formula & symmetry & theory & result \\
\hline
W2Co3PtNi2 & Pmm2 & MACE-MPA-0 (machine-learned potential) & incompressibility 250 GPa \\
SrPdNiAl₅ intermetallic & Imm2 & HSE06 hybrid DFT & density of electronic states g(E) within roughly 0.2 eV on either side of the Fermi level 0.260 states/eV per atom; Voigt–Reuss–Hill shear modulus 53.19 GPa; Young's modulus E in the Hill approximation 131.2 GPa; νH 0.233; vL (polycrystal) 5.874 km s⁻¹; polycrystalline transverse sound velocity 3.465 km s⁻¹ \\